- Sn3GeSi6 (R3m, No. 160), +2.25% shear strain between [0001] and [11-20]: PET-MAD-S 1.6+D3(BJ) (machine-learned potential) lowest zone-center optical phonon frequency (negative if imaginary) 39.66 cm⁻¹
- rhombohedral BaTiO3 (R3m, No. 160), -1.6% biaxial strain in the (11-20) plane: HISS theoretical Eg 4.41 eV [observed: BaTiO3 (P4mm): band gap 3.3 eV (n-type)]
- HfPdNiGa (F-43m, No. 216): MACE-MPA-0 (machine-learned potential) lowest zone-center optical phonon frequency (negative if imaginary) 97.31 cm⁻¹
- Sn2S2SeTe (P3m1, No. 156), on the lattice of Zr2S2SeTe: r²SCAN+rVV10 (remark: without LO-TO splitting) highest optical phonon frequency at Γ 322 cm⁻¹